Si(100)-(2×1), with one Cl on each dimer atom, etch step (*Si)GeCl3 + *Si-Cl → *Si-*Si + GeCl4(g), where the two that stay were already bonded before the step (GeCl4 leaving, with a neighbour's Cl; once the site has reacted with 2 Cl2; Ge in place of the reacting Si atom), 1.18 nm² cell by RPBE//r²SCAN+rVV10 (remark: r2SCAN+rVV10 missed its lab check on barriers; includes the strain of a crowded layer) -> ΔE‡ from an intermediate 0.04 eV, E_TS − E_intermediate for the reverse step 1.47 eV, overall barrier including desorption (largest rise from any state to a later one) 0.04 eV
4H-polytype SiC(0001) covered by H, reaction SiCl2(g) + H* → SiHCl2* (insertion in a surface bond) at a surface Si atom, 0.98 nm² supercell by RPBE//r²SCAN+rVV10 (remark: not checked against measurements) -> activation barrier from the adsorbed state 1.01 eV, saddle-point energy relative to the separated reactants 1.18 eV, reverse reaction barrier 1.59 eV, ΔE‡_overall, largest rise from any state to a subsequent one 1.18 eV
methylated a-SiO2 representing SiOCH, with surface densities of 2.8 nm⁻² for Si-CH3 and 1.4 nm⁻² for OH, reaction O-H* + BuCHCH2 → O-(BuCHCH2·H)* (BuCHCH2 = 1-hexene), surface cell area 1.45 nm² by HSE06-D3(BJ)//r²SCAN+rVV10 (remark: r2SCAN+rVV10 missed its lab check on barriers; one patch of a glass that a learned potential made; the slab may have a lower form) -> E_a from the adsorbed state 2.00 eV, E_TS − E(separated reactants) 1.24 eV
H-Ge(111) surface with each top Ge atom singly terminated, etch step (*Ge)3GeF + HCl(g) → (*Ge)2GeClF + *GeH (HCl breaking the Ge-Ge back bond), cell area 1.25 nm² by rev-vdW-DF2//r²SCAN+rVV10 (remark: r2SCAN+rVV10 missed its lab check on barriers) -> energy barrier from the adsorbed reactants to the transition state 1.73 eV, relative TS energy (separated reactants = 0) 1.42 eV, activation energy of the reverse reaction 1.21 eV
Si0.5Ge0.5(100) 2×1 with a single H bonded to each dimer atom, etch step (*Si)2(*SiH)GeH + Cl2(g) → (*Si)2GeHCl + *SiHCl (Cl2 breaking the Ge-Si dimer bond), reactant-state bonds at one Ge centre: r(Ge–H) = 1.54 Å, r(Ge–Si) = 2.40/2.41/2.44 Å, cell area = 1.22 nm² by r²SCAN+rVV10 (remark: this method missed its lab check on barriers; a lower path may exist; one random arrangement of the alloy) -> intrinsic activation energy (relative to the adsorbed reactant) 0.29 eV, transition-state energy vs. reactants at infinite separation 0.04 eV, E_a,rev 3.24 eV, max_(i<j) (E_j − E_i) along the reaction path 0.29 eV
clean (111) surface of copper, reaction Co(CO)3(NO) → Co(CO)2(NO)* + CO*, surface cell area 0.88 nm² by RPBE//r²SCAN+rVV10 (remark: r2SCAN+rVV10 missed its lab check on barriers) -> E_a from the adsorbed state -0.20 eV, E_TS − E(separated reactants) 0.95 eV
bare TiN(100), reaction Ru(EtCp)(dmpd) → Ru(EtCp)* + dmpd* (Ru(EtCp)(dmpd) = (2,4-dimethylpentadienyl)(ethylcyclopentadienyl)ruthenium) at a full inhibitor layer of trimethoxy(propyl)silane (bound by Si(nPr)(OMe)3 → SiC5H13O2* + CH3O*; 1.7 per nm²), 1.78 nm² cell by rev-vdW-DF2//r²SCAN+rVV10 (remark: not checked against measurements; a structure isn't fully relaxed; from a constrained structure, not a true saddle; its electronic state is in doubt) -> E_a from the adsorbed state 5.39 eV
(2×2) reconstruction of clean GaAs(111)B, reaction AsH3(g) → AsH2* + H* (dissociative adsorption) at two atoms of one trimer (bare As and bare As), 1.66 nm² supercell by r²SCAN+rVV10 (remark: this method missed its lab check on barriers) -> activation barrier from the adsorbed state 2.04 eV, saddle-point energy relative to the separated reactants 1.79 eV, reverse reaction barrier 1.99 eV, ΔE‡_overall, largest rise from any state to a subsequent one 2.04 eV